Computed values

crystal	symmetry	case	theory	remark	result
formation of the GeCl2(OSiH3)⁺/Cl⁻ ion pair in electron collisions with free GeCl3(OSiH3) molecules	-	-	B2GP-PLYP-D3(BJ)//ωB97X-D3(BJ)	not checked against measurements	thermodynamic threshold energy at 0 K 8.40 eV
the gas-phase dissociative electron attachment e⁻ + SbCl2(SH) → SbCl2⁻ + SH	-	-	CCSD(T)//ωB97X-D3(BJ)	not checked against measurements; a ground state's spin is unsure	thermodynamic threshold energy at 0 K 0.68 eV
OsAl	Pm-3m	r2SCAN structure	LAK	-	⟨v_F⟩ 8.34 ×10⁵ m/s
interstitial H near the interface of amorphous SiO2 on amorphous InGaZnO4	-	0.6 Å into the amorphous InGaZnO4 from interface 2, bonded to 1 O at charge +1, bonded to 1 O at charge -1, Fermi level at the VBM of amorphous InGaZnO4, against H2 molecules	HISS	one site in one model; its depth differs with its charge; not checked against measurements	formation energy of the defect with charge q = +1 -3.66 eV
amorphous In-Ga-Zn oxide (In:Ga:Zn = 1:1:4)	-	O atom (bonded to 1 Ga and 3 Zn at 1.90 to 2.13 Å), defect-free, quenched sample 1	r²SCAN	such values missed their lab check; a learned potential made the glass	¹⁷O quadrupole coupling C_Q (eQV_zz/h) -2.22 MHz; quadrupole asymmetry parameter η 0.66
EtSH adsorbed on β-Si3N4(0001) with 6.0 NH2 and 6.0 NH per nm²	-	adsorbed without dissociation, 0.67/nm²	rev-vdW-DF2//r²SCAN+rVV10	not checked against measurements	adsorption energy E_ads (negative = exothermic) -0.38 eV
RuCl(CO)3 on Al-terminated RuAl(100)	-	-	rev-vdW-DF2	some starts fell apart, so it may be short-lived	q_ads (Bader) -3.12 e; ΔΦ upon adsorption (1 adsorbate per 1.07 nm²) 1.21 eV; highest-frequency harmonic mode of the adsorbate 2007 cm-1
isolated neutral Sc–Y atom pair	-	lowest state found, head-on (180° c.m. scattering), c.m. energies	scalar-relativistic CCSD(T)	not checked against measurements	closest-approach distance at 1 eV 2.067 angstrom; closest-approach distance at 3 eV 1.875 angstrom; closest-approach distance at 10 eV 1.631 angstrom; closest-approach distance at 30 eV 1.364 angstrom; closest-approach distance at 100 eV 1.066 angstrom; closest-approach distance at 300 eV 0.815 angstrom
non-crystalline SiO2	-	one Xe atom, most stable site in a single supercell, center 3.54 Å from the nearest unperturbed host atom, shortest guest–host distance d(Xe–O) = 3.58 Å	PBE0-D3(BJ) on r²SCAN+rVV10 geometries	not checked against measurements; a learned potential made the glass	ΔE_sol (free gas → dissolved state, negative if exothermic) -0.49 eV
isolated neutral Te–Ta atom pair	-	collision treated classically, repulsive wall only, lowest state found, as a function of relative translational energy	scalar-relativistic ωB97M-V	not checked against measurements	momentum transfer cross-section σ_mt at a collision energy of 100 eV 5.76 Å²; momentum transfer cross-section σ_mt at a collision energy of 300 eV 3.69 Å²; momentum transfer cross-section σ_mt at a collision energy of 1000 eV 2.09 Å²; momentum transfer cross-section σ_mt at a collision energy of 3000 eV 1.18 Å²
hexagonal boron nitride	-	B-H pair (B_N–H_i), at the measured lattice, charge +1, Cs symmetry, local vibrational mode: the 2nd highest of 2, mainly a stretch of B-H	r²SCAN	-	Δω_harm (¹¹B → ¹⁰B, one B at 1.30 Å from the defect H atom) 5.7 cm-1
c-indium oxide	-	As incorporated on the O sublattice (AsO), charge state +1	r²SCAN	-	Bader atomic charge at a single In site (distance to defect centre: 3.3 Å) 1.94 e; Bader atomic charge at a single In site (distance to defect centre: 3.4 Å) 1.93 e; mean Bader charge per atom for 2 O atoms lying 3.4 Å from the defect center -1.27 e; mean Bader charge per atom for 3 O atoms lying 3.5 Å from the defect center -1.28 e; Bader atomic charge at a single In site (distance to defect centre: 3.5 Å) 1.93 e; Bader atomic charge at a single O site (distance to defect centre: 3.9 Å) -1.27 e
non-crystalline In–Ga–Zn oxide with [In]:[Ga]:[Zn] = 2:1:2	-	O atom (of a hydroxyl; neighbours Ga at 1.88 Å (which has 4 O), Zn at 2.03 Å (4 O), Zn at 2.14 Å (6 O); H at 1.020 Å; 1.02 Å from the defect) at interstitial H (charge +1; as a hydroxyl; nearest metals Ga at 2.3 Å, Ga at 2.3 Å, Zn at 2.7 Å, In at 2.8 Å and Zn at 3.0 Å)	r²SCAN	such values missed their lab check; a learned potential made the glass; the sign means little, as η is near 1	¹⁷O quadrupole coupling C_Q (eQV_zz/h) 3.50 MHz; quadrupole asymmetry parameter η 0.92
ferroelectric Pca2_1 Hf0.5Zr0.5O2(001) film sandwiched between Al(111) electrodes under short-circuit conditions	-	ferroelectric: ordered alloy, 8 cation layers, single domain, electrodes: FCC Al strained to the ferroelectric, interfaces: abrupt, polarization reference: cubic fluorite	PBEsol with a finer k-mesh on r²SCAN+rVV10 geometries	the same calculation in r2SCAN+rVV10 missed its lab check; the electrode is strained by up to 6.9%; includes any change in the interface's bonding	switching-induced shift of the electron injection barrier (P away from minus toward the electrode) -0.01 eV
bare Si(100), with buckled dimers (p(2×2))	-	one impact of a neutral 15 eV Ar atom, incident along the normal, aimed at a point 0.1 Å from the middle of the widest gap between the top atoms, on a line that passes 2.00 Å from Si 1.4 Å below the top and 0.10 Å from Si 2.7 Å below the top, slab at 0 K	r²SCAN molecular dynamics	not checked against measurements; a longer run might end differently; one trajectory, not a mean	residual broken-bond count in the slab 0.00
CCHC* → CHC* + C* on Co(0001)	-	-	optB88-vdW//rev-vdW-DF2	not checked against measurements	ΔE_rxn (species adsorbed separately) 0.13 eV